MgIn2P4 (space group I-42d), temperature: 300, grain: 20, mass of: In, mass: 31.0 by Boltzmann equation in r2SCAN+rVV10, with In's mass set to 31 -> relative coherence contribution to the lattice thermal conductivity at 300 K (BTE, r2SCAN, one element's mass changed) 2.89 %, Γ_4ph/Γ_total of heat-carrying phonons at 300 K (r2SCAN, BTE, mass of one element changed) 9.9 %, phonon mean free path at 50% cumulative lattice thermal conductivity at 300 K (BTE, r2SCAN, one element's mass changed) 151.4 nm, lattice thermal conductivity along the a axis at 300 K from the Boltzmann transport equation in r2SCAN with the atomic mass of one element changed 7.90 W m-1 K-1, κl,b (300 K, BTE, r2SCAN, mass substitution on one element) 7.90 W m-1 K-1, r²SCAN Boltzmann transport lattice thermal conductivity κ_lat along c at 300 K with an artificial mass for one element 10.31 W m-1 K-1
zinc beryllium selenide ZnBeSe2 (space group R3m, rhombohedral), temperature: 300, mass of: Be, mass: 24.3 by Boltzmann equation in r2SCAN+rVV10, with Be's mass set to 24.3 -> relative coherence contribution to the lattice thermal conductivity at 300 K (BTE, r2SCAN, one element's mass changed) 0.30 %, Γ_4ph/Γ_total of heat-carrying phonons at 300 K (r2SCAN, BTE, mass of one element changed) 10.6 %, phonon mean free path at 50% cumulative lattice thermal conductivity at 300 K (BTE, r2SCAN, one element's mass changed) 76.0 nm, lattice thermal conductivity along the a axis at 300 K from the Boltzmann transport equation in r2SCAN with the atomic mass of one element changed 19.53 W m-1 K-1, κl,b (300 K, BTE, r2SCAN, mass substitution on one element) 19.53 W m-1 K-1, r²SCAN Boltzmann transport lattice thermal conductivity κ_lat along c at 300 K with an artificial mass for one element 16.92 W m-1 K-1
Ba3Al4O9 (space group P-1), temperature: 300, mass of: Ba, mass: 207.2 by Boltzmann equation in r2SCAN, with Ba's mass set to 207.2 -> relative coherence contribution to the lattice thermal conductivity at 300 K (BTE, r2SCAN, one element's mass changed) 14.46 %, Γ_4ph/Γ_total of heat-carrying phonons at 300 K (r2SCAN, BTE, mass of one element changed) 9.7 %, phonon mean free path at 50% cumulative lattice thermal conductivity at 300 K (BTE, r2SCAN, one element's mass changed) 52.7 nm, lattice thermal conductivity along the a axis at 300 K from the Boltzmann transport equation in r2SCAN with the atomic mass of one element changed 2.22 W m-1 K-1, κl,b (300 K, BTE, r2SCAN, mass substitution on one element) 2.53 W m-1 K-1, r²SCAN Boltzmann transport lattice thermal conductivity κ_lat along c at 300 K with an artificial mass for one element 2.78 W m-1 K-1
zinc-blende GaAs (space group F-43m), temperature: 300, mass of: As, mass: 31.0 by Boltzmann equation in r2SCAN+rVV10, with As's mass set to 31 -> relative coherence contribution to the lattice thermal conductivity at 300 K (BTE, r2SCAN, one element's mass changed) 0.35 %, Γ_4ph/Γ_total of heat-carrying phonons at 300 K (r2SCAN, BTE, mass of one element changed) 21.3 %, phonon mean free path at 50% cumulative lattice thermal conductivity at 300 K (BTE, r2SCAN, one element's mass changed) 672.1 nm, lattice thermal conductivity along the a axis at 300 K from the Boltzmann transport equation in r2SCAN with the atomic mass of one element changed 89.87 W m-1 K-1, κl,b (300 K, BTE, r2SCAN, mass substitution on one element) 89.87 W m-1 K-1, r²SCAN Boltzmann transport lattice thermal conductivity κ_lat along c at 300 K with an artificial mass for one element 89.87 W m-1 K-1
rubidium copper selenide RbCuSe4 (space group P2_12_12_1, orthorhombic), temperature: 300, mass of: Rb, mass: 204.4 by Boltzmann equation in r2SCAN+rVV10, with Rb's mass set to 204.4 -> relative coherence contribution to the lattice thermal conductivity at 300 K (BTE, r2SCAN, one element's mass changed) 15.07 %, Γ_4ph/Γ_total of heat-carrying phonons at 300 K (r2SCAN, BTE, mass of one element changed) 9.2 %, phonon mean free path at 50% cumulative lattice thermal conductivity at 300 K (BTE, r2SCAN, one element's mass changed) 12.0 nm, lattice thermal conductivity along the a axis at 300 K from the Boltzmann transport equation in r2SCAN with the atomic mass of one element changed 0.89 W m-1 K-1, κl,b (300 K, BTE, r2SCAN, mass substitution on one element) 0.41 W m-1 K-1, r²SCAN Boltzmann transport lattice thermal conductivity κ_lat along c at 300 K with an artificial mass for one element 0.36 W m-1 K-1
chalcopyrite ZnSiN2, temperature: 300, mass of: Si, mass: 72.6 by Boltzmann equation in r2SCAN, with Si's mass set to 72.6 -> relative coherence contribution to the lattice thermal conductivity at 300 K (BTE, r2SCAN, one element's mass changed) 0.36 %, Γ_4ph/Γ_total of heat-carrying phonons at 300 K (r2SCAN, BTE, mass of one element changed) 3.1 %, phonon mean free path at 50% cumulative lattice thermal conductivity at 300 K (BTE, r2SCAN, one element's mass changed) 323.8 nm, lattice thermal conductivity along the a axis at 300 K from the Boltzmann transport equation in r2SCAN with the atomic mass of one element changed 60.38 W m-1 K-1, κl,b (300 K, BTE, r2SCAN, mass substitution on one element) 60.38 W m-1 K-1, r²SCAN Boltzmann transport lattice thermal conductivity κ_lat along c at 300 K with an artificial mass for one element 70.07 W m-1 K-1
silver cadmium gallium telluride AgCd2GaTe4 (space group I-42m, tetragonal), temperature: 300, mass of: Ag, mass: 197.0 by Boltzmann equation in r2SCAN+rVV10, with Ag's mass set to 197 -> relative coherence contribution to the lattice thermal conductivity at 300 K (BTE, r2SCAN, one element's mass changed) 4.49 %, Γ_4ph/Γ_total of heat-carrying phonons at 300 K (r2SCAN, BTE, mass of one element changed) 28.0 %, phonon mean free path at 50% cumulative lattice thermal conductivity at 300 K (BTE, r2SCAN, one element's mass changed) 85.4 nm, lattice thermal conductivity along the a axis at 300 K from the Boltzmann transport equation in r2SCAN with the atomic mass of one element changed 1.66 W m-1 K-1, κl,b (300 K, BTE, r2SCAN, mass substitution on one element) 1.66 W m-1 K-1, r²SCAN Boltzmann transport lattice thermal conductivity κ_lat along c at 300 K with an artificial mass for one element 1.64 W m-1 K-1
ThAsH (space group P6_3/mmc, hexagonal), temperature: 300, mass of: As, mass: 30.0 by Boltzmann equation in r2SCAN, with As's mass set to 30 -> relative coherence contribution to the lattice thermal conductivity at 300 K (BTE, r2SCAN, one element's mass changed) 0.12 %, Γ_4ph/Γ_total of heat-carrying phonons at 300 K (r2SCAN, BTE, mass of one element changed) 12.2 %, phonon mean free path at 50% cumulative lattice thermal conductivity at 300 K (BTE, r2SCAN, one element's mass changed) 117.9 nm, lattice thermal conductivity along the a axis at 300 K from the Boltzmann transport equation in r2SCAN with the atomic mass of one element changed 29.75 W m-1 K-1, κl,b (300 K, BTE, r2SCAN, mass substitution on one element) 29.75 W m-1 K-1, r²SCAN Boltzmann transport lattice thermal conductivity κ_lat along c at 300 K with an artificial mass for one element 22.25 W m-1 K-1